trigonal HfTe2 (P-3m1) was studied in DFT (LDA), where its formation enthalpy equals -0.83 eV per atom.

Within DFT-PBE, monoclinic HgZn6O7 (C2/m) is found to have a formation enthalpy of -1.07 eV per atom.

Within DFT-PBE, orthorhombic Fe3RhCo2 (Pmma) is found to have a formation enthalpy of -0.04 eV per atom.

Within MACE-MPA-0 (machine-learned potential), rhombohedral Hg2SeTe (R3m) is found to have a formation enthalpy of -0.19 eV per atom.

Within DFT-PBE, orthorhombic Sc2TiFeO6 (Amm2) is found to have a formation enthalpy of -2.79 eV per atom.

Sc2O2Se (I4/mmm) was studied in DFT-PBE, where its formation enthalpy equals -2.87 eV per atom.

orthorhombic Cd6S3SeTe2 (Pmm2) was studied in DFT-PBEsol, where its formation enthalpy equals -0.50 eV per atom.

rhombohedral TaSiC2 (R3m) was studied in DFT-PBE, where its formation enthalpy equals 0.05 eV per atom.

Within MACE-MPA-0 (machine-learned potential), GeTeO4 (Cmmm) is found to have a formation enthalpy of -1.30 eV per atom.

Within DFT (LDA), TaVS5 (I4mm) (remark: doubtful: it includes the strain energy of another functional's geometry) is found to have a formation enthalpy of -0.48 eV per atom.

Within PET-OMAD-S+D3(BJ) (machine-learned potential), Zn3Se2Te (P63mc) is found to have a formation enthalpy of -0.48 eV per atom.

Within DFT-PBEsol, In3PAs2 (P3m1) is found to have a formation enthalpy of -0.19 eV per atom.

PbMg2Se3 (P-3m1) was studied in DFT-PBE, where its formation enthalpy equals -0.98 eV per atom.

Within DFT-PBE, trigonal Sb8Se3Te (P3m1) (remark: doubtful: it includes the strain energy of another functional's geometry) is found to have a formation enthalpy of -0.07 eV per atom.

Within DFT (r2SCAN), trigonal CoCuSbAs (P3m1) (remark: doubtful: it includes the strain energy of another functional's geometry) is found to have a formation enthalpy of -0.03 eV per atom.

LaBiGa2O6 (P-3m1) was studied in DFT (r2SCAN), where its formation enthalpy equals -2.17 eV per atom.